crystal  space group  system  theory  remark  result  experiment
SnSi5N8  Pm  -  r²SCAN  -  mean bond length between the Sn site and its 4 nearest neighbours 1.966 Å  -
SrAlSiH  P3m1  -  PET-OMAD-S (machine-learned potential)  -  enthalpy of formation -0.47 eV/atom  -
zinc-blende AlP  F-43m  -0.8% biaxial strain in the (001) plane  PBEsol+D3(BJ)  -  CBM effective mass 0.31 mₑ  -
TiNbAl6  P4/mmm  -  GGA-PBEsol  -  elastic modulus C33 256.7 GPa; elastic modulus C44 106.4 GPa; Hill-averaged Poisson ratio 0.172; longitudinal wave velocity of the polycrystalline aggregate 8.029 km s⁻¹; polycrystalline shear wave velocity 5.056 km s⁻¹; Debye temperature Θ_D from the average sound velocity 662.8 K  -
RbCrV2O7  P2/c  -  PBE+U  -  maximum atom-resolved spin moment 2.920 μ_B  -
Ti3PtGe4  Pm  -  PET-OMAD-S (machine-learned potential)  -  mean atomic volume 15.8 Å³/atom  -
cubic perovskite KBiO3  Pm-3m  -  MACE-MPA-0 (machine-learned potential)  -  modulus of rigidity (Hill average) 51.00 GPa; Young's modulus E in the Hill approximation 125.5 GPa; elastic modulus C11 182.7 GPa; elastic modulus C12 24.82 GPa; elastic modulus C44 37.79 GPa; Hill-averaged Poisson ratio 0.230  -
Ge2As2Te5  P-3m1  -0.8% biaxial strain in the (0001) plane  rev-vdW-DF2  -  calculated band gap E_g 0.29 eV  -
LaCu2InO4  C2/m  (001) biaxial strain, ε = +1%  SevenNet-0 (machine-learned potential)  -  energy relative to the unstrained structure 1.237 meV atom⁻¹; average in-plane stress (tensile positive) 1.221 GPa  -
Nb5C2N3  R-3m  (10-10) biaxial strain, ε = +0.5%  PET-MAD-S 1.6 (machine-learned potential)  -  energy relative to the unstrained structure 0.684 meV atom⁻¹; average in-plane stress (tensile positive) 1.819 GPa  -
ordered Hf0.75Ti0.25O2  P2/m  at 3 GPa  LAK  -  calculated band gap E_g 2.76 eV  -
B2NP  P3m1  +2% equibiaxial strain in (11-20), other strain components zero  GFN1-xTB (tight binding)  -  energy relative to the unstrained structure 12.71 meV atom⁻¹; average in-plane stress (tensile positive) 10.79 GPa  -
LiHgB2  P-6m2  at 6 GPa  PET-OMAD-S (machine-learned potential)  -  mean atomic volume 11.7 Å³/atom  -
TlGeI3  R3m  -  GGA-PBEsol  -  CBM effective mass 0.16 mₑ  -
CuAl2-type CrSb2  I4/mcm  spins alternating (110) planes  GGA-PBE  -  electronic DOS in a window of about ±0.4 eV centered on the Fermi energy 0.657 states/eV per atom; maximum atom-resolved spin moment 2.424 μ_B; ΔE vs. ferromagnetic start 7.81 meV per Cr atom  CrSb2 (marcasite/loellingite type, Pnnm): ordered moment = 1.94 μB (for Cr, 4 K, neutron diffraction)
InOCl  Fddd  -  GGA-PBE  -  mean atomic volume 16.8 Å³/atom  -
VZrS2Te2  P-6m2  using the WZrS2Te2 cell parameters  LDA  -  magnetic moment per atom 0.00 μB/atom  -
ErTa  P-6m2  -  GGA-PBEsol  -  magnetic moment per atom 1.31 μB/atom  -
Hf2Zr2C3P  R-3m  -  PET-MAD-S 1.6 (machine-learned potential)  -  elastic modulus C44 153.9 GPa; Hill-averaged Poisson ratio 0.210; longitudinal wave velocity of the polycrystalline aggregate 6.460 km s⁻¹; polycrystalline shear wave velocity 3.913 km s⁻¹; Debye temperature Θ_D from the average sound velocity 532.9 K  -
Ruddlesden–Popper Sr2FeO3F  -  in the ferromagnetic phase  r²SCAN  doubtful  electronic DOS in a window of about ±0.4 eV centered on the Fermi energy 0.141 states/eV per atom; spin polarization around the Fermi energy -52.92 %  -
NbVO5  Cm  -  r²SCAN  -  cell length a 12.28 Å; lattice parameter b 3.703 Å; unit-cell parameter c 4.038 Å; density 4.050 g/cc; mean distance to the closest neighbouring atom 1.760 Å; lattice parameter β (conventional cell) 90.77 °  -
ordered W0.5Mo0.5O3  P21/m  at 8 GPa  GGA-PBE  -  change in cell volume -6.051 %  -
GeHf5N8  Pm  -  GGA-PBE  -  mean atomic volume 15.6 Å³/atom  -
MnFe2CoNi8  P4/mmm  -  MEAM (force field)  -  mean atomic volume 11.2 Å³/atom  -